alpha-Ta2C / BEEF-vdW / density of states within about 0.2 eV of the Fermi level: 0.241 states/eV per atom / mean Fermi velocity: 4.542 10⁵ m/s